Calculated properties

* RuAl (space group Pm-3m), F off-centre on a vacant Ru site, CsCl type structure, 108-site supercell: DFT-r2SCAN (remark: not checked against measurements) site preference energy (by which it's more stable than F off-centre on a vacant Al site, in the Ru-rich limit) 2.10 eV, site preference energy (by which it's more stable than interstitial F, in the Ru-rich limit) 1.23 eV